Ti5Al (space group Cmmm)
functional: r2SCAN
electronic density of states at the Fermi level N(EF): 0.80 per eV per atom

Ca3RhIn2 (space group C2/c)
functional: r2SCAN
electronic density of states at the Fermi level N(EF): 0.42 per eV per atom

CoPtP (space group P4/nmm)
functional: r2SCAN
electronic density of states at the Fermi level N(EF): 0.24 per eV per atom

Ca4MgZnGa2 (space group R-3m)
functional: r2SCAN
electronic density of states at the Fermi level N(EF): 0.44 per eV per atom

Ni3Te2 (space group C2/m)
functional: r2SCAN+rVV10
electronic density of states at the Fermi level N(EF): 0.74 per eV per atom

BaPtGa4 (space group Cmcm)
functional: r2SCAN
electronic density of states at the Fermi level N(EF): 0.33 per eV per atom

Ti5WRu6 (space group Immm)
functional: r2SCAN
electronic density of states at the Fermi level N(EF): 0.42 per eV per atom

Ca2IrSi (space group R3m)
functional: r2SCAN+rVV10
electronic density of states at the Fermi level N(EF): 0.75 per eV per atom

ZrCrPt6 (space group P4/mmm)
functional: r2SCAN
electronic density of states at the Fermi level N(EF): 0.90 per eV per atom

MgRhTe (space group F-43m)
functional: r2SCAN
electronic density of states at the Fermi level N(EF): 0.49 per eV per atom

Hf2In (space group P63/mmc)
functional: r2SCAN
electronic density of states at the Fermi level N(EF): 1.02 per eV per atom

AuSb2As (space group R-3m)
functional: r2SCAN
electronic density of states at the Fermi level N(EF): 0.43 per eV per atom

Sr2AgSi (space group P21/m)
functional: r2SCAN
electronic density of states at the Fermi level N(EF): 0.63 per eV per atom

La2GeSi2 (space group Cmcm)
functional: r2SCAN
electronic density of states at the Fermi level N(EF): 0.49 per eV per atom

Rb2TlSb2 (space group C2/m)
functional: r2SCAN+rVV10
electronic density of states at the Fermi level N(EF): 0.46 per eV per atom

Ni3PtO (space group Pm-3m)
functional: r2SCAN
electronic density of states at the Fermi level N(EF): 0.61 per eV per atom